Simulation summary

We ran HSE06 on Mg2 N2 Zn1 (Pnnm, no. 58) and found that its V/N is 13 Å³/atom.
When Ag1 S4 (C2, no. 5) is calculated with PBE, the net magnetization is 0.0 μB per atom.